DFT results

* aqueous [Cu(C6H5O3)(H2O)] complex, distorted T-shaped, singlet, ligand bound by 1 carbonyl O and 1 phenolic O; ligand, in any protonation state: maltolate: B3LYP-D4/C-PCM with no outer waters r(Cu–O_phenolic) 1.921 Å, bond length between copper and the ligand's carbonyl O 2.282 Å, bond length R(Cu–OH₂) 1.957 Å